First-principles data

Within transition-state theory with Eckart tunneling on r2SCAN-D4//ωB97X-D3(BJ), gas-phase HCl activation by W(CO)5 through oxidative addition to yield WHCl(CO)5 (remark: the same calculation in ωB97M-V missed its lab check on rates; overstated, as the saddle lies below the reactants; may be far slower at low pressure) is found to have a log10(k_∞/cm³ molecule⁻¹ s⁻¹) at 100 °C of -9.6, a log10(k_∞/cm³ molecule⁻¹ s⁻¹) at 200 °C of -10.0, a log10(k_∞/cm³ molecule⁻¹ s⁻¹) at 300 °C of -10.4 and a log10(k_∞/cm³ molecule⁻¹ s⁻¹) at 400 °C of -10.7.
Within transition-state theory with Eckart tunneling on r2SCAN-D4//ωB97X-D3(BJ), the gas-phase ligand-exchange reaction TiF4 + AlH3 → TiHF3 + AlH2F (remark: not checked against measurements; in ωB97M-V at 300 °C it's limited by collisions, so only an upper bound; overstated, as the saddle lies below the reactants) is found to have a log10(k_∞/cm³ molecule⁻¹ s⁻¹) at 100 °C of -11.0, a log10(k_∞/cm³ molecule⁻¹ s⁻¹) at 200 °C of -10.3, a log10(k_∞/cm³ molecule⁻¹ s⁻¹) at 300 °C of -9.9 and a log10(k_∞/cm³ molecule⁻¹ s⁻¹) at 400 °C of -9.7.
gas-phase H2O activation by Rh(CH2CHCH2)(CO) through oxidative addition to yield RhH(CH2CHCH2)(OH)(CO) was studied in transition-state theory with Eckart tunneling on r2SCAN-D4//ωB97X-D3(BJ) (remark: the same calculation in ωB97M-V missed its lab check on rates; may be far slower at low pressure), where its log10(k_∞/cm³ molecule⁻¹ s⁻¹) at 100 °C equals -16.3, its log10(k_∞/cm³ molecule⁻¹ s⁻¹) at 200 °C equals -15.8, its log10(k_∞/cm³ molecule⁻¹ s⁻¹) at 300 °C equals -15.4 and its log10(k_∞/cm³ molecule⁻¹ s⁻¹) at 400 °C equals -15.1.
the gas-phase ligand exchange via proton transfer Al(CH3)3 + CH3CH(CH3)OH → Al(CH3CH(CH3)O)(CH3)2 + CH4 was studied in transition-state theory with Eckart tunneling on ωB97M-V//ωB97X-D3(BJ) (remark: this method missed its lab check on rates; overstated, as the saddle lies below the reactants), where its log10(k_∞/cm³ molecule⁻¹ s⁻¹) at 100 °C equals -12.4, its log10(k_∞/cm³ molecule⁻¹ s⁻¹) at 200 °C equals -12.9, its log10(k_∞/cm³ molecule⁻¹ s⁻¹) at 300 °C equals -13.3 and its log10(k_∞/cm³ molecule⁻¹ s⁻¹) at 400 °C equals -13.5.
gas-phase HCl activation by CuCl through oxidative addition to yield CuHCl2 was studied in transition-state theory with Eckart tunneling on PW6B95-D3(BJ)//ωB97X-D3(BJ) (remark: the same calculation in ωB97M-V missed its lab check on rates; needs a change of spin, so may be far slower; may be far slower at low pressure; a path in another spin may be far faster), where its log₁₀ k_∞ at 100 °C (triplet PES, k_∞ in cm³ molec⁻¹ s⁻¹) equals -44.0, its log₁₀ k_∞ at 200 °C (triplet PES, k_∞ in cm³ molec⁻¹ s⁻¹) equals -37.0, its log₁₀ k_∞ at 300 °C (triplet PES, k_∞ in cm³ molec⁻¹ s⁻¹) equals -32.5 and its log₁₀ k_∞ at 400 °C (triplet PES, k_∞ in cm³ molec⁻¹ s⁻¹) equals -29.2.
H + SiH3Cl → HCl + SiH3 (abstraction, gas phase) was studied in transition-state theory with Eckart tunneling on CCSD(T)//ωB97X-D3(BJ) (remark: this method's rates of abstraction were about tenfold off measurements; a lower saddle may exist), where its log10(k_∞/cm³ molecule⁻¹ s⁻¹) at 100 °C equals -22.4, its log10(k_∞/cm³ molecule⁻¹ s⁻¹) at 200 °C equals -19.8, its log10(k_∞/cm³ molecule⁻¹ s⁻¹) at 300 °C equals -18.1 and its log10(k_∞/cm³ molecule⁻¹ s⁻¹) at 400 °C equals -16.9.
the gas-phase reaction SiBr4 + HI → SiBr3I + HBr was studied in transition-state theory with Eckart tunneling on r2SCAN-D4//ωB97X-D3(BJ) (remark: the same calculation in ωB97M-V missed its lab check on rates), where its log10(k_∞/cm³ molecule⁻¹ s⁻¹) at 100 °C equals -35.2, its log10(k_∞/cm³ molecule⁻¹ s⁻¹) at 200 °C equals -30.4, its log10(k_∞/cm³ molecule⁻¹ s⁻¹) at 300 °C equals -27.3 and its log10(k_∞/cm³ molecule⁻¹ s⁻¹) at 400 °C equals -25.0.
the gas-phase reaction RuO4 + SiH(OSiH3)3 → RuH(O)3(OSi(OSiH3)3) (second reactant: a molecular model of a hydride; surface modeled: silica) was studied in transition-state theory with Eckart tunneling on ωB97M-V//ωB97X-D3(BJ) (remark: not checked against measurements), where its log10(k_∞/cm³ molecule⁻¹ s⁻¹) at 100 °C equals -33.8, its log10(k_∞/cm³ molecule⁻¹ s⁻¹) at 200 °C equals -29.8, its log10(k_∞/cm³ molecule⁻¹ s⁻¹) at 300 °C equals -27.1 and its log10(k_∞/cm³ molecule⁻¹ s⁻¹) at 400 °C equals -25.3.
Within transition-state theory with Eckart tunneling on PW6B95-D3(BJ)//ωB97X-D3(BJ), the gas-phase protolysis TiF4 + (CH3)3CNH2 → Ti((CH3)3CNH)F3 + HF (remark: the same calculation in ωB97M-V missed its lab check on rates) is found to have a log10(k_∞/cm³ molecule⁻¹ s⁻¹) at 100 °C of -23.4, a log10(k_∞/cm³ molecule⁻¹ s⁻¹) at 200 °C of -21.5, a log10(k_∞/cm³ molecule⁻¹ s⁻¹) at 300 °C of -20.3 and a log10(k_∞/cm³ molecule⁻¹ s⁻¹) at 400 °C of -19.4.
the abstraction AlCl3(g) + SiH3(g) → AlCl2(g) + SiH3Cl(g) was studied in transition-state theory with Eckart tunneling on PW6B95-D3(BJ)//ωB97X-D3(BJ), where its log10(k_∞/cm³ molecule⁻¹ s⁻¹) at 100 °C equals -15.5, its log10(k_∞/cm³ molecule⁻¹ s⁻¹) at 200 °C equals -15.0, its log10(k_∞/cm³ molecule⁻¹ s⁻¹) at 300 °C equals -14.7 and its log10(k_∞/cm³ molecule⁻¹ s⁻¹) at 400 °C equals -14.5.
Within transition-state theory with Eckart tunneling on ωB97M-V//ωB97X-D3(BJ), the gas-phase abstraction Pt(MeCp)(CH3)3 + NH2 → Pt(cyclo[C(CH2)CHCHCHCH])(CH3)3 + NH3 (remark: not checked against measurements) is found to have a log10(k_∞/cm³ molecule⁻¹ s⁻¹) at 100 °C of -16.8, a log10(k_∞/cm³ molecule⁻¹ s⁻¹) at 200 °C of -16.3, a log10(k_∞/cm³ molecule⁻¹ s⁻¹) at 300 °C of -15.8 and a log10(k_∞/cm³ molecule⁻¹ s⁻¹) at 400 °C of -15.5.
Within transition-state theory with Eckart tunneling on PW6B95-D3(BJ)//ωB97X-D3(BJ), the gas-phase ligand-exchange reaction MoCl5 + BH3 → MoHCl4 + BH2Cl (remark: not checked against measurements; in ωB97M-V at 300 °C it's limited by collisions, so only an upper bound; overstated, as the saddle lies below the reactants) is found to have a log10(k_∞/cm³ molecule⁻¹ s⁻¹) at 100 °C of -9.2, a log10(k_∞/cm³ molecule⁻¹ s⁻¹) at 200 °C of -9.2, a log10(k_∞/cm³ molecule⁻¹ s⁻¹) at 300 °C of -9.5 and a log10(k_∞/cm³ molecule⁻¹ s⁻¹) at 400 °C of -9.8.